First-principles data

At the rev-vdW-DF2 level, Sn2Ge2Se2STe (Pm) shows an electron effective mass m* of 0.33 m₀.

At the rSCAN level, Al6P5As (P-4m2) shows an electron effective mass m* of 0.32 m₀.

At the DFT-PBEsol level, Hf3ZrN4Se2 (Cm) shows an electron effective mass m* of 0.42 m₀.

At the DFT (LDA) level, K2Sn2Se5S (P1) shows an electron effective mass m* of 0.46 m₀.

At the DFT (LDA) level, AgGeP (R3m) shows an electron effective mass m* of 0.17 m₀.

At the DFT-HSE06 level, AgScSe2 (I-42d) shows an electron effective mass m* of 0.93 m₀.

According to DFT-PBEsol, Cu2CoIrS4 (Pm) has an electron effective mass m* of 0.46 m₀.

At the DFT-PBEsol level, TlInTi2O7 (C2) shows an electron effective mass m* of 0.91 m₀.